Simulation summary

When the silicon nitride wet-etch step in which H2O cleaves the Si-N bond of the model cluster Si(NHSiH3)(NH2)2-NH2 in aqueous solution (+3 explicit H2O, pure H2O, associative) is calculated with ωB97M-V/SMD//B3LYP-D4 (remark: this method missed its lab check; ωB97M-V's Si-N barriers are far below those from measured etch rates), the Gibbs energy barrier at 25 °C (largest rise from the reactants or any minimum reached first) is 78.0 kJ/mol and the log10 of the Eyring rate per bond in s⁻¹ (25 °C, in pure water) is -0.9.
When the aqueous cleavage of the Ge-Si bond of Ge(SiH3)F2-SiH3 (a cluster model of SiGe) by HF (3 further explicit waters, etchant at 1 mol/L, direct path with no adduct) is calculated with ωB97M-V/C-PCM//B3LYP-D4 (remark: this method missed its lab check; ωB97M-V's barriers for Ge and SiGe are far above those from measured etch rates), the Gibbs energy barrier at 25 °C (largest rise from the reactants or any minimum reached first) is 168.4 kJ/mol and the log10 of the Eyring rate per bond in s⁻¹ (25 °C, 1 mol/L of etchant) is -16.7.
We ran ωB97M-V/C-PCM//B3LYP-D4 on the aqueous oxidation of the Ge-Si bond of Ge(SiH3)(OH)2-SiH3 (a cluster model of SiGe) by H2O2 (6 further explicit waters, etchant at 1 mol/L, an alternative to the lowest path found, multistep oxidation) (remark: this method missed its lab check; ωB97M-V's barriers for Ge and SiGe are far above those from measured etch rates) and found that its Gibbs energy barrier at 25 °C (largest rise from the reactants or any minimum reached first) is 103.4 kJ/mol.
When the aqueous-phase reaction of F⁻ with Si(SiH3)2(OH)-SiH3 (Si cluster model) that breaks the Si-Si bond (4 added explicit waters, c(etchant) = 1 mol/L, associative path instead of the lowest path located) is calculated with r²SCAN-D4/SMD//B3LYP-D4 (remark: this method missed its lab check), the Gibbs energy barrier at 25 °C (largest rise from the reactants or any minimum reached first) is 63.4 kJ/mol.
When the aqueous oxidation of the Si-H bond of Si(SiH3)(NH2)(OH)-H (a cluster model of silicon with nitrogen) by H2O2 (with 3 extra water molecules treated explicitly, 1 mol L⁻¹ etchant, oxidation via a multistep mechanism) is calculated with ωB97M-V/C-PCM//B3LYP-D4 (remark: this method missed its lab check; probably overstates the barrier, as another protonated group would leave first; probably too high, as this functional overestimates saddles with a long O-O bond), the Gibbs energy barrier at 25 °C (largest rise from the reactants or any minimum reached first) is 92.3 kJ/mol and the log10 of the Eyring rate per bond in s⁻¹ (25 °C, 1 mol/L of etchant) is -3.4.
We ran ωB97M-V/C-PCM//B3LYP-D4 on the aqueous cleavage of the B-O bond of [BF3-OH]⁻ by HF (3 further explicit waters, etchant at 1 mol/L, direct path with no adduct) (remark: this method missed its lab check) and found that its Gibbs energy barrier at 25 °C (largest rise from the reactants or any minimum reached first) is 113.8 kJ/mol and its log10 of the Eyring rate per bond in s⁻¹ (25 °C, 1 mol/L of etchant) is -7.1.
We ran r²SCAN-D4/SMD//B3LYP-D4 on the aqueous cleavage of the Si-H bond of Si(SiH3)(PH2)(OH)-H (a cluster model of silicon with phosphorus) by water (+3 explicit H2O, pure H2O, associative) (remark: this method missed its lab check) and found that its Gibbs energy barrier at 25 °C (largest rise from the reactants or any minimum reached first) is 76.4 kJ/mol and its log10 of the Eyring rate per bond in s⁻¹ (25 °C, in pure water) is -0.6.
When the scission of the Si-N bond of Si(NH2)3-NH2 (a Si3N4 model cluster) by HF2⁻ in aqueous solution (3 added explicit waters, c(etchant) = 1 mol/L, associative path instead of the lowest path located) is calculated with ωB97M-V/C-PCM//B3LYP-D4 (remark: this method missed its lab check; ωB97M-V's Si-N barriers are far below those from measured etch rates), the Gibbs energy barrier at 25 °C (largest rise from the reactants or any minimum reached first) is 58.5 kJ/mol.
We ran ωB97M-V/C-PCM//B3LYP-D4 on the aqueous cleavage of the Ge-S bond of Ge(OH)3-SGeH3 (a cluster model of sulfur-passivated germanium) by acid hydrolysis with H3O⁺ (3 further explicit waters, etchant at 1 mol/L, associative path) (remark: this method missed its lab check; probably too high, as the hydronium must stay beside the bond) and found that its Gibbs energy barrier at 25 °C (largest rise from the reactants or any minimum reached first) is 104.2 kJ/mol and its log10 of the Eyring rate per bond in s⁻¹ (25 °C, 1 mol/L of etchant) is -5.5.
We ran r²SCAN-D4/SMD//B3LYP-D4 on cleavage of the Si–C bond in SiF3-CH3, a molecular model of low-k organosilicate glass, by the OH⁻ ion in water (1 further explicit water, etchant at 1 mol/L, associative path) (remark: this method missed its lab check; with so few waters the separated reactants lie too high, so the etchant seems too reactive) and found that its Gibbs energy barrier at 25 °C (largest rise from the reactants or any minimum reached first) is 129.8 kJ/mol and its log10 of the Eyring rate per bond in s⁻¹ (25 °C, 1 mol/L of etchant) is -9.9.
When the aqueous cleavage of the Zn-O bond of Zn(OH)(H2O)2-OZn(OH)(H2O)2 (a cluster model of an oxide of In, Ga, Zn or Sn, such as IGZO or ITO) by Cl⁻ (+3 explicit H₂O, c(etchant) = 1 mol/L, metal first coordinates the entering group, alternative to the most favorable path found) is calculated with LC-ωPBE-D3(BJ)/SMD//B3LYP-D4 (remark: this method missed its lab check; rough, as a constrained structure stands in for a saddle; the metal has fewer neighbors than in many solids, so may react far more easily than its film; the metal may hold too few waters; ωB97M-V's barriers on metals are below measured ones; forms with a further bridge, which can be much lower, were left out), the Gibbs energy barrier at 25 °C (largest rise from the reactants or any minimum reached first) is 56.0 kJ/mol.
We ran PBE0-D3(BJ)/SMD//B3LYP-D4 on the aqueous cleavage of the Si-O bond of Si(OSi(OH)3)2(OH)-OSi(OH)3 (a cluster model of SiO2) by HF (3 added explicit waters, c(etchant) = 1 mol/L, along the associative path) (remark: this method missed its lab check) and found that its Gibbs energy barrier at 25 °C (largest rise from the reactants or any minimum reached first) is 60.9 kJ/mol and its log10 of the Eyring rate per bond in s⁻¹ (25 °C, 1 mol/L of etchant) is 2.1.
We ran ωB97M-V/C-PCM//B3LYP-D4 on H3PO4 attack on a SiF3-OGe(OH)3 cluster representing oxidized SiGe with Si–O bond rupture in aqueous medium (3 added explicit waters, c(etchant) = 1 mol/L, associative path instead of the lowest path located) (remark: this method missed its lab check) and found that its Gibbs energy barrier at 25 °C (largest rise from the reactants or any minimum reached first) is 58.0 kJ/mol.
We ran ωB97M-V/C-PCM//B3LYP-D4 on Ti–O bond cleavage in Ti(OH)3-OTi(OH)3 (a cluster model of TiO2) by HF together with H3O⁺ in aqueous solution (explicit solvation by 3 extra waters, 1 molar etchant in preassociated form, bond from metal to entering group formed first) (remark: this method missed its lab check; the metal has fewer neighbors than in many solids, so may react far more easily than its film; the metal may hold too few waters; ωB97M-V's barriers on metals are below measured ones; forms with a further bridge, which can be much lower, were left out) and found that its Gibbs energy barrier at 25 °C (largest rise from the reactants or any minimum reached first) is 56.9 kJ/mol and its log10 of the Eyring rate per bond in s⁻¹ (25 °C, 1 mol/L of preassociated etchant) is 2.8.
When the oxidation of the In–As bond in the InAs cluster model In(OH)2(H2O)-AsH2 by Br2 in aqueous solution (with 3 extra water molecules treated explicitly, 1 mol L⁻¹ etchant, oxidation via a multistep mechanism) is calculated with r²SCAN-D4/SMD//B3LYP-D4 (remark: this method missed its lab check; another path, with a much lower barrier, may be taken instead; rough, as its top isn't a saddle; the metal has fewer neighbors than in many solids, so may react far more easily than its film; the metal may hold too few waters; ωB97M-V's barriers on metals are below measured ones), the Gibbs energy barrier at 25 °C (largest rise from the reactants or any minimum reached first) is 22.3 kJ/mol and the log10 of the Eyring rate per bond in s⁻¹ (25 °C, 1 mol/L of etchant) is 8.9.
When the scission of the Si-N bond of Si(OH)3-NH2 (a Si3N4 model cluster) by OH⁻ in aqueous solution (3 added explicit waters, c(etchant) = 1 mol/L, along the associative path) is calculated with ωB97M-V/SMD//B3LYP-D4 (remark: this method missed its lab check; ωB97M-V's Si-N barriers are far below those from measured etch rates), the Gibbs energy barrier at 25 °C (largest rise from the reactants or any minimum reached first) is 46.8 kJ/mol, the log10 of the Eyring rate per bond in s⁻¹ (25 °C, 1 mol/L of etchant) is 4.6 and the log10 of the second-order Eyring rate constant per bond in L mol⁻¹ s⁻¹ (25 °C, dilute limit) is 5.5.
We ran LC-ωPBE-D3(BJ)/SMD//B3LYP-D4 on Si-F bond cleavage in Si(SiH3)3-F (cluster model of halogen-etched Si) by aqueous OH⁻ (1 further explicit water, etchant at 1 mol/L, associative path) (remark: this method missed its lab check; rough, as its top isn't a saddle; with so few waters the separated reactants lie too high, so the etchant seems too reactive) and found that its Gibbs energy barrier at 25 °C (largest rise from the reactants or any minimum reached first) is 31.8 kJ/mol and its log10 of the Eyring rate per bond in s⁻¹ (25 °C, 1 mol/L of etchant) is 7.2.
When the aqueous cleavage of the Si-O bond of Si(OH)-O at a corner of the cage Si4O6, whose other corners bear H (a cluster model of SiO2) by water (3 further explicit waters, in pure water, an alternative to the lowest path found, associative path) is calculated with ωB97M-V/C-PCM//B3LYP-D4 (remark: this method missed its lab check), the Gibbs energy barrier at 25 °C (largest rise from the reactants or any minimum reached first) is 83.6 kJ/mol.
When the aqueous cleavage of the Si-O bond of Si-OH at a corner of the cage Si4O6, whose other corners bear H (a cluster model of SiO2) by H3PO4 (3 added explicit waters, c(etchant) = 1 mol/L, along the associative path) is calculated with LC-ωPBE-D3(BJ)/SMD//B3LYP-D4 (remark: this method missed its lab check), the Gibbs energy barrier at 25 °C (largest rise from the reactants or any minimum reached first) is 53.5 kJ/mol and the log10 of the Eyring rate per bond in s⁻¹ (25 °C, 1 mol/L of etchant) is 3.4.
We ran r²SCAN-D4/SMD//B3LYP-D4 on the Ge–Si bond-breaking reaction of the SiGe model cluster GeH2(SiH3)-SiH3 with HF and AcOH in water (with 3 extra waters treated explicitly, 1 mol L⁻¹ preassembled etchant, direct pathway involving no adduct) (remark: this method missed its lab check; ωB97M-V's barriers for Ge and SiGe are far above those from measured etch rates) and found that its Gibbs energy barrier at 25 °C (largest rise from the reactants or any minimum reached first) is 161.4 kJ/mol and its log10 of the Eyring rate per bond in s⁻¹ (25 °C, 1 mol/L of preassociated etchant) is -15.5.
We ran ωB97M-V/C-PCM//B3LYP-D4 on aqueous-phase Si–H hydrolysis of SiF3-H by H2O (alternative associative route rather than the lowest found, in neat water with 3 additional explicit waters) (remark: this method missed its lab check; rough, as a constrained structure stands in for a saddle) and found that its Gibbs energy barrier at 25 °C (largest rise from the reactants or any minimum reached first) is 73.6 kJ/mol.
When Ge–H bond cleavage in the germanium cluster model Ge(GeH3)(OH)2-H by HF2⁻ in aqueous solution (3 additional explicit waters, etchant concentration 1 mol/L, direct mechanism with no adduct formation, alternative to the lowest-energy path located) is calculated with LC-ωPBE-D3(BJ)/SMD//B3LYP-D4 (remark: this method missed its lab check; ωB97M-V's barriers for Ge and SiGe are far above those from measured etch rates), the Gibbs energy barrier at 25 °C (largest rise from the reactants or any minimum reached first) is 125.9 kJ/mol.
When the oxidation of the Si-Ge bond in the SiGe cluster model SiH2(GeH3)-GeH3 by aqueous peracetic acid (3 additional explicit water molecules, 1 M etchant, single-step oxidation) is calculated with PBE0-D3(BJ)/SMD//B3LYP-D4 (remark: this method missed its lab check; ωB97M-V's barriers for Ge and SiGe are far above those from measured etch rates), the Gibbs energy barrier at 25 °C (largest rise from the reactants or any minimum reached first) is 104.9 kJ/mol and the log10 of the Eyring rate per bond in s⁻¹ (25 °C, 1 mol/L of etchant) is -5.6.
We ran PBE0-D3(BJ)/SMD//B3LYP-D4 on the aqueous cleavage of the Ti-N bond of Ti(NH2)3-NHTi(NH2)3 (a cluster model of a nitrogen-rich nitride of Ti) by F⁻ (1 M etchant, 3 more waters treated explicitly, bond from the metal to the incoming group forms first) (remark: this method missed its lab check; rough, as its top isn't a saddle; the metal has fewer neighbors than in many solids, so may react far more easily than its film; the metal may hold too few waters; ωB97M-V's barriers on metals are below measured ones; forms with a further bridge, which can be much lower, were left out) and found that its Gibbs energy barrier at 25 °C (largest rise from the reactants or any minimum reached first) is 31.9 kJ/mol and its log10 of the Eyring rate per bond in s⁻¹ (25 °C, 1 mol/L of etchant) is 7.2.
We ran PBE0-D3(BJ)/SMD//B3LYP-D4 on the aqueous cleavage of the Si-C bond of Si(OH)3-CH2SiH3 (a cluster model of SiC or SiCO) by water (2 further explicit waters, in pure water, direct path with no adduct) (remark: this method missed its lab check) and found that its Gibbs energy barrier at 25 °C (largest rise from the reactants or any minimum reached first) is 182.5 kJ/mol and its log10 of the Eyring rate per bond in s⁻¹ (25 °C, in pure water) is -19.2.
When the aqueous cleavage of the Al-O bond of [Al(H2O)5-OH2]³⁺ by water (3 further explicit waters, in pure water, water exchange) is calculated with DLPNO-CCSD(T)/CBS//B3LYP-D4 plus ωB97M-V/SMD solvation (remark: this method missed its lab check; continuum solvation is poor at so high a charge; ωB97M-V's barriers on metals are below measured ones), the Gibbs energy barrier at 25 °C (largest rise from the reactants or any minimum reached first) is 57.4 kJ/mol and the log10 of the Eyring rate per bond in s⁻¹ (25 °C, in pure water) is 2.7.
We ran ωB97M-V/SMD//B3LYP-D4 on the breaking of the Si–O bond by an aqueous HF2⁻ ion in a Si(NH2)2(OH)-OSiH3 cluster representing silicon oxynitride (second alternative to the lowest reaction path found, via an associative mechanism, 3 extra explicit waters, c(etchant) = 1 mol/L) (remark: this method missed its lab check) and found that its Gibbs energy barrier at 25 °C (largest rise from the reactants or any minimum reached first) is 78.1 kJ/mol.
When the aqueous cleavage of the Ga-N bond of [Ga(OH)3-NH2]⁻ (a cluster model of GaN in an alkali) by F⁻ (+3 explicit H₂O, c(etchant) = 1 mol/L, metal first coordinates the entering group, alternative to the most favorable path found) is calculated with PBE0-D3(BJ)/SMD//B3LYP-D4 (remark: this method missed its lab check; continuum solvation is poor at so high a charge; the metal has fewer neighbors than in many solids, so may react far more easily than its film; the metal may hold too few waters; ωB97M-V's barriers on metals are below measured ones), the Gibbs energy barrier at 25 °C (largest rise from the reactants or any minimum reached first) is 50.1 kJ/mol.
When the acid hydrolysis of the Si–C bond in Si(OH)F2-CH2SiH3 (a cluster model of SiC or SiCO) by H3O⁺ in aqueous solution (3 added explicit waters, c(etchant) = 1 mol/L, along the associative path) is calculated with DLPNO-CCSD(T)/CBS//B3LYP-D4 plus ωB97M-V/SMD solvation (remark: this method missed its lab check; probably too high, as the hydronium must stay beside the bond), the Gibbs energy barrier at 25 °C (largest rise from the reactants or any minimum reached first) is 201.1 kJ/mol and the log10 of the Eyring rate per bond in s⁻¹ (25 °C, 1 mol/L of etchant) is -22.4.
When the wet-etch step in which HF in water breaks the Ge-O bond of the GeO2 cluster model Ge(OH)3-OGe(OH)3 (3 added explicit waters, c(etchant) = 1 mol/L, along the associative path) is calculated with ωB97M-V/SMD//B3LYP-D4 (remark: this method missed its lab check), the Gibbs energy barrier at 25 °C (largest rise from the reactants or any minimum reached first) is 32.7 kJ/mol, the log10 of the Eyring rate per bond in s⁻¹ (25 °C, 1 mol/L of etchant) is 7.1 and the log10 of the second-order Eyring rate constant per bond in L mol⁻¹ s⁻¹ (25 °C, dilute limit) is 7.1.
We ran LC-ωPBE-D3(BJ)/SMD//B3LYP-D4 on N(CH3)4⁺-assisted Si–O cleavage by aqueous OH⁻ in the Si(OH)3-OSiH3 model of SiO2 (explicit solvation by 3 extra waters, 1 molar etchant in preassociated form, associative channel) (remark: this method missed its lab check) and found that its Gibbs energy barrier at 25 °C (largest rise from the reactants or any minimum reached first) is 57.4 kJ/mol and its log10 of the Eyring rate per bond in s⁻¹ (25 °C, 1 mol/L of preassociated etchant) is 2.7.
We ran r²SCAN-D4/SMD//B3LYP-D4 on the aqueous cleavage of the Si-N bond of Si(NH2)3-NHSi(OH)3 (a cluster model of silicon nitride) by H3PO4 (3 further explicit waters, etchant at 1 mol/L, associative path) (remark: this method missed its lab check; probably overstates the barrier, as another protonated group would leave first; ωB97M-V's Si-N barriers are far below those from measured etch rates) and found that its Gibbs energy barrier at 25 °C (largest rise from the reactants or any minimum reached first) is 45.9 kJ/mol and its log10 of the Eyring rate per bond in s⁻¹ (25 °C, 1 mol/L of etchant) is 4.8.